Simulation summary

Ag1 Ga3 In2 S4 Se4 (P2)
functional: PBEsol
bulk modulus: 37 GPa

SrCuP (P-6m2)
functional: PBEsol
bulk modulus: 74 GPa

Cu2 Hg1 Pb1 S4 (I-42m)
functional: PET-OMat-S (machine-learned potential)
bulk modulus: 58 GPa

Ga7 P5 Sb2 (R3m)
functional: PBEsol
bulk modulus: 71 GPa

In1 Pt2 Zn1 (Pmmm)
functional: PBEsol
bulk modulus: 185 GPa

Al1 In1 Li2 S1 Se3 (P1)
functional: MACE-MPA-0 (machine-learned potential)
bulk modulus: 34 GPa

Al5 As1 P4 (Imm2)
functional: GFN1-xTB (tight binding)
bulk modulus: 69 GPa

BiScO3 (bismuth scandium oxide) (R3c)
functional: PBEsol
bulk modulus: 112 GPa

Al3Ga3P4As2 (P3m1)
functional: r2SCAN
bulk modulus: 85 GPa

Ta7 W1 (Cmmm)
functional: EAM (force field)
bulk modulus: 204 GPa

Be5 S1 Te4 (Imm2)
functional: PET-OMAD-S (machine-learned potential)
bulk modulus: 63 GPa

Al6 Cu1 Pt1 (P4/mmm)
functional: EAM (force field)
bulk modulus: 101 GPa

Ag1 F6 Tc1 (R-3)
functional: MACE-MPA-0 (machine-learned potential)
bulk modulus: 9 GPa

CoAl3 (Cmcm)
functional: SevenNet-0 (machine-learned potential)
bulk modulus: 118 GPa

AgCu2AuSn2 (I4mm)
functional: PET-OMat-S (machine-learned potential)
bulk modulus: 80 GPa

As1 Ge4 P3 (I4mm)
functional: PBEsol
bulk modulus: 84 GPa

Au2 Ni3 Y1 (P6/mmm)
functional: PBEsol
bulk modulus: 159 GPa

CuAu-ordered Ga2AsSb (P-4m2)
functional: PBEsol
bulk modulus: 59 GPa

Ag2 S4 Ti1 Zn1 (I-4)
functional: PBEsol
bulk modulus: 72 GPa

Hf1 I6 Li2 (P-31m)
functional: PET-OMAD-S+D3(BJ) (machine-learned potential)
bulk modulus: 20 GPa

Mg2 Si1 Te4 (I-42m)
functional: PET-MAD-S 1.6 (machine-learned potential)
bulk modulus: 24 GPa

ZrAg2In (F-43m)
functional: PBEsol
bulk modulus: 112 GPa

Cd3 Hg1 Se6 Zn2 (P1)
functional: Stillinger-Weber (force field)
bulk modulus: 57 GPa

Pd2 Si4 Ta1 V1 (P4/mmm)
functional: PBEsol
bulk modulus: 190 GPa